Computed values

Si$_{27}$C$_{18}$O$_{45}$H$_{54}$ model of porous organosilicate glass (SiCOH) with two methyls for every three silicon atoms, reaction Si-O + NH3 → Si-NH2 + H-O of one molecule with one Si-O bond, initial state with the molecule adjacent, one site selected for a low TS, site geometry: d(Si–O) = 1.64 Å, ∠Si–O–Si = 131°, neighbors: 3 O + 1 C (attacked Si), 2 Si (leaving O); r²SCAN+rVV10 (remark: the glass is a bond-switching model); QTAIM charge of the attacked Si center: 3.16 e; q$_{Bader}$(leaving O): -1.64 e; Bader charge on the N atom of the molecule: -1.23 e; Bader charge of the transferred hydrogen: 0.40 e
Si$_{36}$N$_{22}$C$_{28}$H$_{54}$ model of a-SiCN:H at 39 at% H, reaction Si-CH3 + H2S → Si-SH + CH4 of one molecule with one Si-CH3 bond, one bond picked for low TS energy, initial length 1.88 Å, attacked Si coordination: 1 N + 3 C, leaving C coordination: 3 H + 1 Si (106°, 112°, 116° to the bond), values for the product; r²SCAN+rVV10 (remark: the glass is a bond-switching model); QTAIM charge of the attacked Si center: 2.80 e; Bader charge on the S atom of the molecule: -0.63 e
SiO$_{2}$ (amorphous, densified), reaction Si-O + H2O → Si-OH + H-O of one molecule with one Si-O bond, single site picked for low TS energy, d(Si–O) = 1.62 Å, attacked Si coordination 4 O, leaving O coordination 2 Si, ∠Si–O–Si = 138°, results at the TS; r²SCAN+rVV10 (remark: the glass is a bond-switching model); QTAIM charge of the attacked Si center: 3.28 e; q$_{Bader}$(leaving O): -1.53 e; Bader charge on the O atom of the molecule: -1.43 e; Bader charge of the transferred hydrogen: 0.65 e